Compound & Symmetry & Method & Result \\
\hline
tetragonal La₂YBi₃ & I4/mmm, No. 139 & r²SCAN+rVV10 & absorptive part of the interband relative permittivity at 0.5 eV 2.3; absorptive part of the interband relative permittivity at 0.75 eV 8.4; absorptive part of the interband relative permittivity at 1 eV 12; absorptive part of the interband relative permittivity at 1.25 eV 14; absorptive part of the interband relative permittivity at 1.5 eV 12; absorptive part of the interband relative permittivity at 2 eV 11 \\
trigonal Li₂ZrP₂ & P3̄m1, No. 164 & r2SCAN & absorptive part of the interband relative permittivity at 0.5 eV 0.00; absorptive part of the interband relative permittivity at 0.75 eV 0.83; absorptive part of the interband relative permittivity at 1 eV 7.0; absorptive part of the interband relative permittivity at 1.25 eV 14; absorptive part of the interband relative permittivity at 1.5 eV 19; absorptive part of the interband relative permittivity at 2 eV 18 \\
monoclinic Sc₈MgC₅ & C2/m, No. 12 & r2SCAN & absorptive part of the interband relative permittivity at 0.5 eV 22; absorptive part of the interband relative permittivity at 0.75 eV 19; absorptive part of the interband relative permittivity at 1 eV 13; absorptive part of the interband relative permittivity at 1.25 eV 13; absorptive part of the interband relative permittivity at 1.5 eV 14; absorptive part of the interband relative permittivity at 2 eV 12 \\
orthorhombic Au₅In₃ & Cmmm, No. 65 & r2SCAN & absorptive part of the interband relative permittivity at 0.5 eV 125; absorptive part of the interband relative permittivity at 0.75 eV 51; absorptive part of the interband relative permittivity at 1 eV 31; absorptive part of the interband relative permittivity at 1.25 eV 24; absorptive part of the interband relative permittivity at 1.5 eV 21; absorptive part of the interband relative permittivity at 2 eV 14 \\
tetragonal Sr₄Au₂N & I4/mmm, No. 139 & r2SCAN & absorptive part of the interband relative permittivity at 0.5 eV 22; absorptive part of the interband relative permittivity at 0.75 eV 14; absorptive part of the interband relative permittivity at 1 eV 22; absorptive part of the interband relative permittivity at 1.25 eV 21; absorptive part of the interband relative permittivity at 1.5 eV 8.7; absorptive part of the interband relative permittivity at 2 eV 5.7 \\
tetragonal Ca₃ZrRh₄ & P4/mmm, No. 123 & r2SCAN & absorptive part of the interband relative permittivity at 0.5 eV 84; absorptive part of the interband relative permittivity at 0.75 eV 50; absorptive part of the interband relative permittivity at 1 eV 33; absorptive part of the interband relative permittivity at 1.25 eV 19; absorptive part of the interband relative permittivity at 1.5 eV 15; absorptive part of the interband relative permittivity at 2 eV 10 \\
tetragonal Rh₄Cu₃ & I4/mmm, No. 139 & r2SCAN & absorptive part of the interband relative permittivity at 0.5 eV 135; absorptive part of the interband relative permittivity at 0.75 eV 107; absorptive part of the interband relative permittivity at 1 eV 81; absorptive part of the interband relative permittivity at 1.25 eV 53; absorptive part of the interband relative permittivity at 1.5 eV 41; absorptive part of the interband relative permittivity at 2 eV 28 \\
Ir3In7 & Im-3m & r2SCAN & absorptive part of the interband relative permittivity at 0.5 eV 106; absorptive part of the interband relative permittivity at 0.75 eV 52; absorptive part of the interband relative permittivity at 1 eV 24; absorptive part of the interband relative permittivity at 1.25 eV 13; absorptive part of the interband relative permittivity at 1.5 eV 11; absorptive part of the interband relative permittivity at 2 eV 12 \\
orthorhombic Cu₂TiSn & Pmmn, No. 59 & r2SCAN & absorptive part of the interband relative permittivity at 0.5 eV 52; absorptive part of the interband relative permittivity at 0.75 eV 36; absorptive part of the interband relative permittivity at 1 eV 35; absorptive part of the interband relative permittivity at 1.25 eV 23; absorptive part of the interband relative permittivity at 1.5 eV 20; absorptive part of the interband relative permittivity at 2 eV 15 \\
orthorhombic La₂NiSi & Amm2, No. 38 & r2SCAN & absorptive part of the interband relative permittivity at 3 eV 13; absorptive part of the interband relative permittivity at 5 eV 6.4 \\
La2BiSe & R-3m & r²SCAN+rVV10 & absorptive part of the interband relative permittivity at 3 eV 9.3; absorptive part of the interband relative permittivity at 5 eV 8.3 \\
tetragonal CaBi₂ & I4₁/amd, No. 141 & r²SCAN+rVV10 & absorptive part of the interband relative permittivity at 3 eV 10; absorptive part of the interband relative permittivity at 5 eV 5.4 \\
Mg12RuIn6 & R-3 & r2SCAN & absorptive part of the interband relative permittivity at 3 eV 10; absorptive part of the interband relative permittivity at 5 eV 2.2 \\
tetragonal VNi₅Ga₄ & P4/mmm, No. 123 & r2SCAN & absorptive part of the interband relative permittivity at 0.5 eV 77; absorptive part of the interband relative permittivity at 0.75 eV 33; absorptive part of the interband relative permittivity at 1 eV 22; absorptive part of the interband relative permittivity at 1.25 eV 16; absorptive part of the interband relative permittivity at 1.5 eV 14; absorptive part of the interband relative permittivity at 2 eV 14 \\
tetragonal Ti₃FeNi₂ & P4/mmm, No. 123 & r2SCAN & absorptive part of the interband relative permittivity at 0.5 eV 65; absorptive part of the interband relative permittivity at 0.75 eV 42; absorptive part of the interband relative permittivity at 1 eV 27; absorptive part of the interband relative permittivity at 1.25 eV 20; absorptive part of the interband relative permittivity at 1.5 eV 17; absorptive part of the interband relative permittivity at 2 eV 16 \\
tetragonal YRh₂B₂C & I4/mmm, No. 139 & r2SCAN & absorptive part of the interband relative permittivity at 0.5 eV 21; absorptive part of the interband relative permittivity at 0.75 eV 24; absorptive part of the interband relative permittivity at 1 eV 26; absorptive part of the interband relative permittivity at 1.25 eV 22; absorptive part of the interband relative permittivity at 1.5 eV 19; absorptive part of the interband relative permittivity at 2 eV 18 \\
Ca2Pt4Ge3 & Cmce & r2SCAN & absorptive part of the interband relative permittivity at 3 eV 9.8; absorptive part of the interband relative permittivity at 5 eV 7.2 \\
Zr3Al5 & Cmcm & r2SCAN & absorptive part of the interband relative permittivity at 3 eV 16; absorptive part of the interband relative permittivity at 5 eV 12 \\
monoclinic Ba₃Pd₂Zn₄ & C2/m, No. 12 & r2SCAN & absorptive part of the interband relative permittivity at 0.5 eV 73; absorptive part of the interband relative permittivity at 0.75 eV 45; absorptive part of the interband relative permittivity at 1 eV 33; absorptive part of the interband relative permittivity at 1.25 eV 22; absorptive part of the interband relative permittivity at 1.5 eV 19; absorptive part of the interband relative permittivity at 2 eV 12 \\
La5Sn3O & P63/mcm & r2SCAN & absorptive part of the interband relative permittivity at 0.5 eV 29; absorptive part of the interband relative permittivity at 0.75 eV 25; absorptive part of the interband relative permittivity at 1 eV 21; absorptive part of the interband relative permittivity at 1.25 eV 17; absorptive part of the interband relative permittivity at 1.5 eV 14; absorptive part of the interband relative permittivity at 2 eV 15 \\
rhombohedral Ag₃Hf₃S₈ & R3̄m, No. 166 & r2SCAN & absorptive part of the interband relative permittivity at 0.5 eV 8.7; absorptive part of the interband relative permittivity at 0.75 eV 2.5; absorptive part of the interband relative permittivity at 1 eV 2.3; absorptive part of the interband relative permittivity at 1.25 eV 2.6; absorptive part of the interband relative permittivity at 1.5 eV 2.2; absorptive part of the interband relative permittivity at 2 eV 3.5 \\
monoclinic Cu₃Ag & C2/m, No. 12 & r2SCAN & absorptive part of the interband relative permittivity at 0.5 eV 34; absorptive part of the interband relative permittivity at 0.75 eV 7.7; absorptive part of the interband relative permittivity at 1 eV 2.8; absorptive part of the interband relative permittivity at 1.25 eV 1.4; absorptive part of the interband relative permittivity at 1.5 eV 0.82; absorptive part of the interband relative permittivity at 2 eV 5.7 \\
cubic Sc₅Zn₂₄ & I4̄3m, No. 217 & r2SCAN & absorptive part of the interband relative permittivity at 0.5 eV 117; absorptive part of the interband relative permittivity at 0.75 eV 64; absorptive part of the interband relative permittivity at 1 eV 53; absorptive part of the interband relative permittivity at 1.25 eV 41; absorptive part of the interband relative permittivity at 1.5 eV 34; absorptive part of the interband relative permittivity at 2 eV 24 \\
orthorhombic NbRu₆In₅ & Cmmm, No. 65 & r2SCAN & absorptive part of the interband relative permittivity at 3 eV 20; absorptive part of the interband relative permittivity at 5 eV 7.8 \\
cubic ScCoNiZn & F4̄3m, No. 216 & r2SCAN & absorptive part of the interband relative permittivity at 3 eV 9.9; absorptive part of the interband relative permittivity at 5 eV 9.1 \\
tetragonal HfZrAu & P4/mmm, No. 123 & r2SCAN & absorptive part of the interband relative permittivity at 0.5 eV 46; absorptive part of the interband relative permittivity at 0.75 eV 52; absorptive part of the interband relative permittivity at 1 eV 32; absorptive part of the interband relative permittivity at 1.25 eV 24; absorptive part of the interband relative permittivity at 1.5 eV 28; absorptive part of the interband relative permittivity at 2 eV 22 \\
hexagonal HfZrNi₄In₂ & P6̄m2, No. 187 & r2SCAN & absorptive part of the interband relative permittivity at 3 eV 16; absorptive part of the interband relative permittivity at 5 eV 9.3 \\
monoclinic Ba₂Pd₆Sb & C2/m, No. 12 & r2SCAN & absorptive part of the interband relative permittivity at 3 eV 10; absorptive part of the interband relative permittivity at 5 eV 6.9 \\
trigonal HfZr₃Bi₂As₂ & P3m1, No. 156 & r2SCAN & absorptive part of the interband relative permittivity at 3 eV 19; absorptive part of the interband relative permittivity at 5 eV 9.0 \\
Sc4O3N & Pm-3m & r2SCAN & absorptive part of the interband relative permittivity at 3 eV 0.56; absorptive part of the interband relative permittivity at 5 eV 1.5 \\
Sr2Pt4InGa3 & P-4m2 & r2SCAN & absorptive part of the interband relative permittivity at 3 eV 7.2; absorptive part of the interband relative permittivity at 5 eV 4.9 \\
orthorhombic Ca₂AuGa₃ & Fmmm, No. 69 & r2SCAN & absorptive part of the interband relative permittivity at 0.5 eV 35; absorptive part of the interband relative permittivity at 0.75 eV 22; absorptive part of the interband relative permittivity at 1 eV 22; absorptive part of the interband relative permittivity at 1.25 eV 18; absorptive part of the interband relative permittivity at 1.5 eV 17; absorptive part of the interband relative permittivity at 2 eV 18 \\